Calculated properties

Compound & Case & Method & Remark & Bond distance R(Ru–O) [angstrom] & d$_{min}$(Ru–Ru) [angstrom] & Largest bond length d(Ru–Ru) [angstrom] & Surface–adsorbate Ru–Cl bond length [angstrom] \\
\hline
0.25 ML O(hcp)/Ru(0001)-(2×2) & surface Ru atom (bonded to O and 9 Ru, and to Cl of the adsorbate; 1.1 Å below the adsorbate-free surface's top heavy atom; one of 4 alike) beside reacted SiCl4 (split into Cl2Si (on O and Ru) and 2 × Cl (on Ru)), surface coverage 0.99 nm⁻² & r2SCAN+rVV10 & other products may be lower & 2.03 & 2.59 & 2.84 & 2.47 \\